Calculated properties

- PbZnS2 (lead zinc sulfide) in P3m1, no. 156, neutral vacancy on the Pb sublattice (4-fold site), 32-atom cell: r2SCAN+D3(BJ) (remark: doubtful) net spin magnetic moment per cell 0.444 Bohr magnetons, largest single-site spin moment (m_max) 0.131 Bohr magnetons
- FeAlO4 (iron aluminum oxide) in I41md, no. 109, neutral vacancy on the O sublattice (next to 2 Al and 1 Fe), 36-atom cell: DFT-PBEsol (remark: not the ground state) net spin magnetic moment per cell 18 Bohr magnetons, largest single-site spin moment (m_max) 2.707 Bohr magnetons